DFT results

DFT (PBEsol) predicts that CrMn2AuN (P4/mmm) (remark: doubtful) has a density of states within about 0.2 eV of the Fermi level of 1.011 states/eV per atom.

r2SCAN meta-GGA gives the tungsten molybdenum chromium nitride W2Mo2CrN5 (P3m1) (P3m1 ordering, 14% unlike pairs) a density of 11.54 g/cm³, a mean distance to the nearest neighbour of 2.137 Å, a lattice constant a of 2.839 Å and a lattice constant c of 28.09 Å.

HSE06 hybrid DFT gives AgAuCu3In (P-3m1) (P-3m1 order with 100% unlike pairs) (remark: doubtful: it includes the strain energy of another functional's geometry) an energy relative to the P3m1 order of 5.246 meV/atom.

r²SCAN+D3(BJ)-ATM gives C10Br8N2 (P2_1/c) (under 2 GPa pressure) a volume of 18 Å³/atom.

r2SCAN meta-GGA predicts that the indium gallium arsenide In2GaAs3 (C2/m) (under 2 GPa pressure) has a density of states within about 0.4 eV of the Fermi level of 0.285 states/eV per atom.

PET-OMat-S (machine-learned potential) gives intermetallic V2ReAl (P4_2/mmc) a shear modulus (Hill average) of 91.82 GPa, a Young's modulus (Hill average) of 238.8 GPa, an elastic constant C11 of 316.7 GPa, an elastic constant C12 of 140.2 GPa, an elastic constant C13 of 120.4 GPa and an elastic constant C33 of 407.8 GPa.

DFT (PBEsol) predicts that intermetallic CrPb2 (P6_222) has a density of states within about 0.2 eV of the Fermi level of 0.673 states/eV per atom, a spin polarisation near the Fermi level of -3.08 % and a largest spin moment on one atom of 3.510 μB.

r2SCAN meta-GGA gives the potassium silver lead selenide KAgPbSe2 (P2/c) a volume of 33 Å³/atom.

PET-MAD-S 1.6 (machine-learned potential) predicts that V3Se (I-42m) (+4.5% uniaxial strain along [001], other dimensions held) has an energy relative to the unstrained cell of 21.48 meV/atom and a uniaxial stress, positive in tension of 10.35 GPa.

DFT (PBEsol) predicts that intermetallic FeCoAl (I4mm) has a density of states within about 0.2 eV of the Fermi level of 0.653 states/eV per atom, a mean Fermi velocity of 3.121 10⁵ m/s, a spin polarisation near the Fermi level of -33.58 %, a shear modulus (Hill average) of 85.59 GPa, a Young's modulus (Hill average) of 219.2 GPa and an elastic constant C11 of 218.4 GPa.

r2SCAN meta-GGA predicts that ordered Ga0.8Al0.2Sb (Cm) has a mean electron mass of 0.03 m_e.

DFT (PBEsol) predicts that CuFeBr2I2 (P1) has a volume of 31 Å³/atom.